Calculated properties

Cd6Te5Se in Cm by DFT (r2SCAN) → atomic volume 34 A^3/atom
ordered Ba$_{0.5}$Sr$_{0.5}$PdP in P-3m1, trigonal by DFT-PBEsol → atomic volume 22 A^3/atom
ordered Sc$_{0.5}$Ga$_{0.5}$N in P3m1, trigonal, -4.5% uniaxial strain along [1-100] by DFT-PBEsol → computed minimum direct energy gap 2.263 eV
SrBaBr2 in R-3m by hybrid DFT (HSE06) → N(E) within ~0.2 eV of E$_F$ 0.420 states/eV per atom, mean Fermi speed 3.103 10⁵ m/s, modulus of rigidity (Hill average) 5.07 GPa, VRH Young's modulus 13.75 GPa, elastic tensor component C$_{11}$ 23.04 GPa, elastic tensor component C$_{12}$ 10.30 GPa